First-principles data

a-InGaZnO₄ model prepared by cooling at 270 K/ps, interstitial H (charge 0; as H on metal; nearest metals Zn at 1.8 Å, Ga at 2.0 Å, Zn at 2.7 Å, In at 3.1 Å and Ga at 3.1 Å) / HSE06 on r2SCAN geometries (remark: not checked against measurements; a learned potential made the glass; the structure isn't a minimum in HSE06; this form is never the stable one in HSE06) / square root of the second central moment of the full EPR spectrum due to In, Ga and H hyperfine interactions 20.6 mT / standard deviation of the full EPR spectrum due to In, Ga and H hyperfine splittings excluding the largest-contributing nucleus 7.7 mT / spin participation number divided by the number of atoms in the cell (N ≈ 170) 0.028
amorphous 1:3:2 indium-gallium-zinc oxide, O vacancy (charge +1; the missing O was bonded to 1 In, 1 Ga and 1 Zn; nearest metals Ga at 1.7 Å, Zn at 2.0 Å, In at 2.5 Å, Ga at 3.1 Å and In at 3.4 Å) / HSE06 on r2SCAN geometries (remark: not checked against measurements; a learned potential made the glass; this form is never the stable one in HSE06) / square root of the second central moment of the full EPR spectrum due to In, Ga and H hyperfine interactions 61.8 mT / standard deviation of the full EPR spectrum due to In, Ga and H hyperfine splittings excluding the largest-contributing nucleus 5.0 mT / spin participation number divided by the number of atoms in the cell (N ≈ 170) 0.038